According to a mean-field microkinetic model on rev-vdW-DF2 (worse than guessing on published processes), thermal AB-cycle ALD of NbSi$_2$ (A = NbBr$_5$, B = SiH$_3$CH$_3$) on Si-terminated NbSi$_2$(10$\bar{1}$2) (doses: 10 Pa for 2 s then 100 Pa for 10 s, with 5 s purges) (remark: this model missed its lab check; some by-products' volatility is assumed; saturation is unsure, as dense layers rebuild the surface; etching; that may be false, as this functional puts deposition too far uphill; the amount may depend on the film's assumed reach) has a net Nb deposition per ALD cycle at 200 °C of -3.1 atoms/nm² and a net Si deposition per ALD cycle at 200 °C of -6.3 atoms/nm².